Simulation summary

sodium orthoplumbate (Na4PbO4) (P-1) by r²SCAN → volume 15 A^3/atom
rubidium copper oxide Rb4Cu5O10 (C2/m) by r²SCAN → volume 17 A^3/atom
Zr-V-W compound Zr2VW3 (R-3m) by PBE → volume 18 A^3/atom
Rh-Sn compound RhSn4 (P21/m) by r²SCAN → volume 24 A^3/atom
silver zirconium fluoride Ag7ZrF15 (Cm) by r²SCAN → volume 14 A^3/atom
Ac2MnPoO6 (Fm-3m) by PBE+U → volume 16 A^3/atom
NbReO6 (P1) by r2SCAN+U → volume 14 A^3/atom
LiAlTe2 (P3m1) by r²SCAN → volume 30 A^3/atom